r²SCAN+rVV10//rev-vdW-DF2 gives breakdown of CH2NH already adsorbed on Co/Si-terminated CoSi(100) into CH2* and NH* (remark: not checked against measurements; the slab's lower magnetic state isn't used) a reaction energy at infinite separation of the adsorbed species of 0.35 eV. transition-state theory on HSE06-D3(BJ)//r²SCAN+rVV10 predicts that MoCl5 adsorbed on a full inhibitor layer of (dimethylamino)trimethylsilane (bound by SiMe3(NMe2) + H* → SiC3H9* + C2H7N; 2.8 per nm²) on non-crystalline SiO2 with 4.1 surface OH groups per square nanometer (in-plane cell area 1.45 nm²) (remark: not checked against measurements; one patch of a glass that a learned potential made; the slab has a lower form; with estimated vibrations) has a log10(k_des/s⁻¹) for molecular desorption at 250 °C of 10.9, a log10(k_des/s⁻¹) for molecular desorption at 400 °C of 12.2 and a log10(k_des/s⁻¹) for molecular desorption at 550 °C of 12.9.